tetragonal GaGeMn(001) (I4/mmm, No. 139), 11.5 Å film by PBEsol => DOS near EF (about ±0.2 eV) 0.721 states/eV per atom, largest atomic spin magnetic moment 2.030 Bohr magnetons
MgNi2In, (10-10) film, about 11 Å thick (on the ordered crystal's own axes), with Al for the outermost In by HSE06 => DOS near EF (about ±0.2 eV) 0.483 states/eV per atom
orthorhombic CV3(010) (Pnma, No. 62), 6.5 Å film by r²SCAN => DOS near EF (about ±0.2 eV) 0.733 states/eV per atom
tetragonal GeNbTi (P4/nmm, No. 129) by HISS => DOS near EF (about ±0.2 eV) 0.446 states/eV per atom
Pd2Cu2Sn (C2/m), (110) surface, 10.1 Å film by PBEsol (remark: doubtful) => DOS near EF (about ±0.2 eV) 0.427 states/eV per atom
VPt3Zn2 (P4/mmm) by r2SCAN+SOC => DOS near EF (about ±0.2 eV) 0.496 states/eV per atom
cubic AlCuPdZn(110) (F-43m, No. 216), 10.6 Å film by HSE06 (remark: doubtful: the k-mesh, or the interpolation on it, may be too coarse) => DOS near EF (about ±0.2 eV) 0.269 states/eV per atom
tetragonal AgPt8(100) (I4/mmm, No. 139), 15.1 Å film by r²SCAN => DOS near EF (about ±0.2 eV) 1.153 states/eV per atom